Computed values

## MoF6 on clean MgO(100), coverage 0.71 per nm², intact
r²SCAN+rVV10 results
remark: a bond of the surface opens
shortest bond from adsorbate F to surface Mg: 2.04 Å
shortest bond from adsorbate Mo to surface O: 1.92 Å
largest change in Mo-F bond length on adsorption: 0.109 Å